DFT results

Formula, Symmetry, Theory, Result
HfTcPtAl, F4̄3m, DFT (r2SCAN), "electrons per atom (filled shells, Hf 5d) 3.0; band centre from the valence band top (filled shells, Hf 5d) -3.43 eV; electrons per atom (filled shells, Tc 4d) 6.5; band centre from the valence band top (filled shells, Tc 4d) -2.01 eV; electrons per atom (filled shells, Pt 5d) 8.8; band centre from the valence band top (filled shells, Pt 5d) -4.79 eV"
C15H13ClN2O, P21, r²SCAN+rVV10, "electrons per atom (filled shells, N 2p) 3.8; band centre from the valence band top (filled shells, N 2p) -4.28 eV; electrons per atom (filled shells, Cl 3p) 5.1; band centre from the valence band top (filled shells, Cl 3p) -3.13 eV"
Ta7Nb9, Pm-3m, DFT (r2SCAN), "electrons per atom (filled shells, Ta 5d) 3.9; band centre from the Fermi level (filled shells, Ta 5d) -1.63 eV; electrons per atom (filled shells, Nb 4d) 4.3; band centre from the Fermi level (filled shells, Nb 4d) -1.68 eV"
La₂Ir₂Au, Immm, DFT (r2SCAN), "electrons per atom (filled shells, La 5d) 2.1; band centre from the Fermi level (filled shells, La 5d) -2.98 eV; electrons per atom (filled shells, La 4f) 0.2; band centre from the Fermi level (filled shells, La 4f) -2.26 eV; electrons per atom (filled shells, Ir 5d) 8.0; band centre from the Fermi level (filled shells, Ir 5d) -2.55 eV"